1. silver on the Al sublattice at the Σ3 (112)[1-10] symmetric tilt grain boundary in NiAl with the CsCl structure, 2.49 solutes per nm² of boundary: DFT (r2SCAN) closest Ag-Al approach 2.51 angstrom, closest Ag-Ni approach 2.57 angstrom, QTAIM (Bader) atomic charge of the Ag solute -0.65 e, expansion normal to the boundary relative to the clean boundary 0.04 angstrom